Compound & Space group & System & Functional & Remark & Result \\
\hline
Nb3B2 & P4/mbm & Cu substituting for Nb (12-fold site), 1 in 18 & r2SCAN & - & density of states N(E) averaged over approximately E_F ± 0.4 eV 0.325 states/eV per atom \\
monoclinic RbKAuSb & P2_1/m & Cs_Rb, 1 in 8 & HSE06 & doubtful: it includes the strain energy of another functional's geometry & substitutional energy 0.0 eV \\
trigonal TaMo3Se6Te2 & P3m1 & Sb_Mo (site 2 of 3), 1 in 9 & r²SCAN+rVV10 & doubtful & total spin moment per cell 1.974 μ_B \\
monoclinic Al2Se5 & C2/m & two-dimensional (2D) nanosheet, 4 layers & rVV10 & - & cleaving energy 0.4 J m⁻² \\
monoclinic ordered AlP0.8Sb0.2 & Cm & - & vdW-DF-cx & - & calculated direct band gap 0.784 eV \\
rhombohedral Ge2AlTaO6 & R3 & - & vdW-DF-C09 & - & hole effective mass (harmonic mean over directions) 0.578 m0 \\
MAX-phase Ti2GaN & - & - & HSE06 & - & density of states N(E) averaged over approximately E_F ± 0.2 eV 0.306 states/eV per atom \\
In2Ge & Fm-3m & (110) surface, 9.5 Å film & WC & doubtful & density of states N(E) averaged over approximately E_F ± 0.2 eV 0.556 states/eV per atom \\